Simulation summary

At the rev-vdW-DF2//r2SCAN+rVV10 level, the reaction HfCl4 → HfCl3* + Cl* at a full inhibitor layer of C6H6 (bound by C6H6 → C6H5* + ½ H2; 2.7 per nm²), less one molecule per cell, on clean W(110) (lateral cell area: 1.48 nm²) (remark: not checked against measurements; from a constrained structure, not a true saddle) shows a transition-state energy relative to the separated reactants of -2.46 eV and a change in transition-state energy due to the inhibitor (inhibited − uninhibited, most favorable site on each) of 0.16 eV.